Computed values

formula & space group & case & method & smallest-magnitude principal value of the ¹⁷O hyperfine tensor [MHz] & ¹⁷O A-tensor eigenvalue of intermediate magnitude [MHz] & oxygen-17 hyperfine interaction tensor eigenvalue farthest from zero [MHz] & core-polarisation term of the isotropic ¹⁷O HFCC [MHz] \\
\hline
α-Al2O3 & R-3c & C on Al's site next to F on O's site, charge +3, spin 1/2, about C1 symmetry, nucleus: O with 4 Al at 1.87 to 2.06 Å, 2.43 Å from the atom with the most spin & HSE & 4.92 & 5.05 & -80.7 & 23.8 \\